Computed values

Within r²SCAN+rVV10, a polar o-phase (Pca21) ZrO2 (100) film with 6 layers of metal ions and vacuum on both sides (top and bottom surfaces each with 2 adsorbed HCl per 26 Å² cell, polar direction c) (remark: not checked against measurements) is found to have a projection of the mid-slab polar displacement onto its bulk direction, normalized by the bulk magnitude of 94 %, a magnitude of the in-plane cation–anion polar displacement at the film center of 0.271 Å and a magnitude of the out-of-plane cation off-centering relative to the anions at the slab center of 0.000 Å.
a polar o-phase (Pca21) Hf0.5Zr0.5O2 (011) film with 8 layers of metal ions and vacuum on both sides (polarization along the c axis, alternating Hf/Zr layers, per 37 Å² surface cell: 3 adsorbed H2O per side, 1 H⁺ moved from the positive to the negative side) was studied in r²SCAN+rVV10 (remark: not checked against measurements), where its projection of the mid-slab polar displacement onto its bulk direction, normalized by the bulk magnitude equals 106 %, its magnitude of the in-plane cation–anion polar displacement at the film center equals 0.210 Å and its out-of-plane cation displacement relative to the anions at the slab centre (towards the positive face) equals 0.223 Å.
Within r²SCAN+rVV10, a polar o-phase (Pca21) HfO2 (111) film with 5 layers of metal ions and vacuum on both sides (polar axis c, in-plane lattice relaxed, with areas as cut, with 1 × (OH⁻ added on the positive face and H⁺ added on the negative face) per 45 Å² cell) (remark: not checked against measurements) is found to have a projection of the mid-slab polar displacement onto its bulk direction, normalized by the bulk magnitude of 106 %, a magnitude of the in-plane cation–anion polar displacement at the film center of 0.242 Å and an out-of-plane cation displacement relative to the anions at the slab centre (towards the positive face) of 0.187 Å.